According to PBEsol ΔSCF on r²SCAN+rVV10 geometries, a surface Ga atom (bonded to 4 O, and to N of the adsorbate; 2.3 Å below the adsorbate-free surface's top heavy atom) beside intact adsorbed HNMe2 on amorphous InGaZnO4 bearing 6.9 OH groups per square nanometer (coverage 0.86 per nm²) (remark: its lab check passed, but had no case like this; one small patch, and a learned potential made the glass; the surface is metastable, as it has a lower form; its calibration, in a metal, may not carry over) has a Ga 2p3/2 binding energy (referenced to the vacuum level of the adsorbate-free surface, calibrated to one measured line) of 1121.94 eV.
At the r²SCAN ΔSCF on r²SCAN+rVV10 geometries level, a surface Ga atom (bonded to 3 As, and to C of the adsorbate; 0.1 Å below the adsorbate-free surface's top heavy atom) beside reacted ZnEt2 (split into C2H5Zn (on As) and C2H5 (on Ga)) on clean (110) surface of GaAs (coverage 0.74 per nm²) (remark: its lab check passed, but had no case like this; its calibration, in a metal, may not carry over; other products may be lower) shows a Ga 2p3/2 binding energy (referenced to the vacuum level of the adsorbate-free surface, calibrated to one measured line) of 1121.46 eV.